DFT results

At the MACE-MPA-0 (machine-learned potential) level, the (110) surface of K2NaCrF6 (space group Fm-3m) (11.7 Å film) shows a surface energy of 0.52 J m-2.

According to r2SCAN meta-GGA, a (0 0 1) slab of monoclinic IrAsTe (space group P21/c) (9.3 Å film) has a surface energy of 0.97 J m-2.

At the MS0 level, the (100) surface of LaAgO (space group P4/nmm) (10.0 Å film) (remark: doubtful: it includes the strain energy of another functional's geometry) shows a surface energy of 0.67 J m-2.

According to r2SCAN meta-GGA, a (1 0 0) slab of tetragonal Cd4MnS4Se (space group I-4) (13.8 Å film) has a surface energy of 0.80 J m-2.

According to HSEsol, a (0 0 1) slab of tetragonal Ca4Sn2N (space group I41/amd) (21.5 Å film) (remark: doubtful: it includes the strain energy of another functional's geometry) has a surface energy of 0.59 J m-2.

At the r2SCAN meta-GGA level, a (0 1 0) slab of orthorhombic Mg2LaPd (space group Cmcm) (10.4 Å film) shows a surface energy of 0.96 J m-2.

According to DFT-LDA, a (0 1 0) slab of monoclinic RhNbO4 (space group P2/c) (17.1 Å film) (remark: doubtful: it includes the strain energy of another functional's geometry) has a surface energy of 1.86 J m-2.

At the r2SCAN meta-GGA level, a (1 1 0) slab of tetragonal LaZrPd2 (space group P4/mmm) (4.7 Å film) shows a surface energy of 1.02 J m-2.

According to PET-OMAD-S (machine-learned potential), a (1 0 0) slab of tetragonal BaPd2InAl (space group P4/nmm) (9.1 Å film) has a surface energy of 0.77 J m-2.

According to BEEF-vdW, a (1 0 1) slab of tetragonal PtCu4 (space group I4/mmm) (10.8 Å film) (remark: doubtful: it includes the strain energy of another functional's geometry) has a surface energy of 1.49 J m-2.

According to r2SCAN meta-GGA, a (0 0 1) slab of MoSi2-type OsAl2 (4.1 Å film) has a surface energy of 2.11 J m-2.

According to MACE-MPA-0 (machine-learned potential), a (1 0 0) slab of monoclinic Ag4Zn (space group C2/m) (9.5 Å film) has a surface energy of 0.89 J m-2.

At the vdW-DF2 level, a (0001) slab of rhombohedral IrPt3Sb8 (space group R-3) (11.2 Å film) (remark: doubtful: it includes the strain energy of another functional's geometry) shows a surface energy of 0.78 J m-2.

At the r2SCAN+SOC level, a (11-20) slab of rhombohedral MgSc2Au4In (space group R-3m) (7.0 Å film) (remark: doubtful: it includes the strain energy of another functional's geometry) shows a surface energy of 1.09 J m-2.

According to PET-OMat-S (machine-learned potential), the (100) surface of CdHgS2 (space group P-4m2) (6.2 Å film) has a surface energy of 0.29 J m-2.

According to HSE06 hybrid DFT, the (010) surface of NbPdSi (space group Pnma) (5.6 Å film) (remark: doubtful: it includes the strain energy of another functional's geometry) has a surface energy of 2.51 J m-2.

According to r2SCAN+D3(BJ)-ATM, the (100) surface of CrB-type NbB (space group Cmcm) (9.8 Å film) has a surface energy of 4.31 J m-2.

At the MACE-MPA-0 (machine-learned potential) level, a (11-20) slab of hexagonal DyCd2 (space group P6/mmm) (4.9 Å film) shows a surface energy of 0.80 J m-2.

According to MACE-MPA-0 (machine-learned potential), the (0001) surface of Ir2CuAl4 (space group R-3m) (13.3 Å film) has a surface energy of 1.41 J m-2.

According to r2SCAN+rVV10, a (1 0 0) slab of monoclinic Fe5Rh (space group C2/m) (12.9 Å film) (remark: doubtful: it includes the strain energy of another functional's geometry) has a surface energy of 2.82 J m-2.

At the HSE06 hybrid DFT level, the (110) surface of Sc2HfIn3 (space group P4/mmm) (8.9 Å film) (remark: doubtful: it includes the strain energy of another functional's geometry) shows a surface energy of 1.13 J m-2.

At the PET-OMAD-S (machine-learned potential) level, a (0 1 0) slab of orthorhombic MgRh3In2 (space group Cmmm) (6.7 Å film) shows a surface energy of 1.55 J m-2.

At the HSE06 hybrid DFT level, a (0 1 0) slab of monoclinic Pd3Au4Cu (space group C2/m) (4.0 Å film) (remark: doubtful: it includes the strain energy of another functional's geometry) shows a surface energy of 1.27 J m-2.

At the MACE-MPA-0 (machine-learned potential) level, the (001) surface of CrCo (space group Pmma) (4.3 Å film) shows a surface energy of 2.51 J m-2.

According to HSE06 hybrid DFT, a (11-20) slab of hexagonal BaPdP (space group P-6m2) (10.4 Å film) (remark: doubtful: it includes the strain energy of another functional's geometry) has a surface energy of 0.84 J m-2.

At the DFT (PBEsol) level, a (1 1 0) slab of orthorhombic ZnSn4 (space group Ccce) (11.3 Å film) shows a surface energy of 0.46 J m-2.

At the r2SCAN+SOC level, a (1 0 1) slab of tetragonal Ta6Mo (space group I4/mmm) (9.6 Å film) (remark: doubtful: it includes the strain energy of another functional's geometry) shows a surface energy of 2.94 J m-2.

According to r2SCAN+SOC, the (11-20) surface of Ti3TaC2N2 (space group R-3m) (6.1 Å film) (remark: doubtful: it includes the strain energy of another functional's geometry) has a surface energy of 3.31 J m-2.

At the HISS level, the (110) surface of Ti2MoSb (space group P4/mmm) (9.6 Å film) (remark: doubtful: it includes the strain energy of another functional's geometry) shows a surface energy of 1.57 J m-2.

At the vdW-DF3-opt2 level, a (1 0 0) slab of orthorhombic Ru3Al2B2 (space group Cmmm) (7.6 Å film) (remark: doubtful: it includes the strain energy of another functional's geometry) shows a surface energy of 2.93 J m-2.

According to DFT (PBEsol), a (11-20) slab of rhombohedral HgZnSSe (space group R3m) (4.0 Å film) has a surface energy of 0.18 J m-2.

At the r2SCAN meta-GGA level, a (1 1 0) slab of orthorhombic Zr2Ni2In (space group Cmmm) (15.0 Å film) shows a surface energy of 2.03 J m-2.